Computed values

Formula	Theory	Remark	Result
TmAu(110) grown on cubic CdSe(110)	r²SCAN+rVV10	this method failed a lab check: work of separation	work of separation 1.52 J m-2
Pm-3m ZrRu(110) on Fm-3m TaN(100)	r²SCAN+rVV10	-	work of separation 3.59 J m-2; smallest cross-interface atomic separation 2.39 angstrom; Φ(ZrRu) − Φ(TaN) 1.24 eV
AlB2-type YSi2(10-11) grown on Ta5N6(10-10)	r²SCAN+rVV10	-	work of separation 2.85 J m-2; smallest cross-interface atomic separation 2.45 angstrom; Φ(YSi2) − Φ(Ta5N6) 0.0965 eV
YPtSb(110) grown on NaF(100), lattice match 2	r²SCAN+rVV10	-	work of separation 0.608 J m-2; smallest cross-interface atomic separation 2.31 angstrom; interface dipole potential step ΔV 2.21 eV
R-3m RbYS2(10-11) on I-42d AgAlS2(110)	r²SCAN+rVV10	-	work of separation 0.607 J m-2; smallest cross-interface atomic separation 2.24 angstrom; interface dipole potential step ΔV -2.24 eV
Mg(0001) grown on hexagonal MoS2(0001)	r²SCAN+rVV10	this method failed a lab check: work of separation	work of separation 0.678 J m-2
HfRu(110) grown on Sc2Te3(001)	r²SCAN+rVV10	this method failed a lab check: work of separation	work of separation 1.80 J m-2
film of Ni(001) on N-terminated tungsten carbide-type TaN(0001)	r²SCAN+rVV10	-	work of separation 4.19 J m-2; work of adhesion (capped at twice the metal surface energy) 4.19 J m-2; contact angle (CA) 63.9 degrees; interface distance d_int 1.60 angstrom